Simulation summary

Q: What does ωB97M-V//r2SCAN+rVV10 give for the reaction GeH4(g) + Cl* → H* + GeH3Cl(g) (exchange with a surface group; the two bonds swap partners) at a surface Si atom on Cl-covered Si(001)-2×1 (surface supercell of 2.36 nm²) (remark: not checked against measurements)?
A: The precursor-state adsorption energy before reaction (negative = bound) is -0.14 eV, the reaction energy after desorption of the gaseous product, relative to the separated reactants is 0.24 eV, the reaction energy ΔE, separated reactants → adsorbed products (before desorption) is 0.08 eV and the product desorption energy is 0.16 eV.